r2SCAN meta-GGA predicts that Zn2As2O7 [#43] has a Debye sound velocity of 3.20 km/s, a fastest elastic wave speed in any crystal direction of 7.18 km/s, a minimum sound velocity over all directions of 2.59 km/s, a polycrystalline acoustic impedance of 27.1 MRayl and a minimum lattice thermal conductivity at 300 K (Cahill model) of 1.03 W/(m·K).

r2SCAN meta-GGA gives MoTeO6 [#14] a volume per atom of 12.1 Å^3/atom.